Computed values

r2SCAN+rVV10 predicts that tetragonal (P42/nmc) ZrO2 with Mg on 3.12% of the cation sites and Ta on 6.25% of the cation sites (stress-free, one quasi-random Zr29Ta2MgO64 cell) has an average AIM (Bader) charge of Ta of 3.01 e, an average AIM (Bader) charge of Zr of 2.70 e, an average AIM (Bader) charge of Mg of 1.77 e and an average AIM (Bader) charge of O of -1.34 e.
r2SCAN+rVV10 predicts that polar orthorhombic (Pca21) ZrO2 with Ca on 3.12% of the cation sites and Ta on 6.25% of the cation sites (stress-free, one quasi-random Zr29Ta2CaO64 cell) has an average AIM (Bader) charge of Ta of 3.04 e, an average AIM (Bader) charge of Zr of 2.69 e, an average AIM (Bader) charge of Ca of 1.58 e and an average AIM (Bader) charge of O of -1.34 e.